DFT results

| Crystal | Symmetry | System | Method | Remark | Substitution energy E_sub [eV] |
|---|---|---|---|---|---|
| AlInAs2 | Amm2 | Sb at the As position (SbAs) (next to 1 As), substitution level 1/18 | DFT-PBEsol | - | 0.10 |
| ZnRhRuV | F-43m | Mo at the vanadium position (Mo_V), substitution level 1/8 | DFT (LDA) | doubtful: it includes the strain energy of another functional's geometry | 1.24 |
| Zn7Pt4Ca3 | P-1 | La at the Ca position (LaCa) (18-fold site), substitution level 1/6 | hybrid DFT (HSE06) | - | -0.87 |
| Ca2Ir3RhP4 | C222 | As substituting for P (site 1 of 3), 1 in 12 | MACE-MPA-0 (machine-learned potential) | - | 0.82 |
| RhIr3Sr2 | R-3m | Na at the Sr position (NaSr), substitution level 1/8 | DFT (r2SCAN) | doubtful: it includes the strain energy of another functional's geometry | 1.16 |
| Sn2GeSi2 | P-1 | As at the Ge position (AsGe), substitution level 1/6 | hybrid DFT (HSE06) | doubtful: it includes the strain energy of another functional's geometry | 0.48 |
| Nb3Rh | Pm-3n | Mn substituting for Nb, 1 in 24 | MACE-MPA-0 (machine-learned potential) | - | 0.63 |
| Mn3RhN | P-4m2 | Co substituting for Rh, 1 in 8 | DFT (r2SCAN) | - | 1.28 |
| L12 Co3V | - | Zr at the vanadium position (Zr_V), substitution level 1/8 | BEEF-vdW | - | 0.22 |
| Ga3ZnAu4Y2 | C222 | Ni at the Au position (NiAu) (site 2 of 3), substitution level 1/12 | DFT (r2SCAN) | - | 0.20 |
| V2NbTa3C6 | P3m1 | W at the vanadium position (W_V) (site 2 of 2), substitution level 1/8 | hybrid DFT (HSE06) | - | 1.13 |
| YAP (yttrium orthoaluminate) | - | B at the Al position (BAl), substitution level 1/8 | MACE-MPA-0 (machine-learned potential) | - | 3.37 |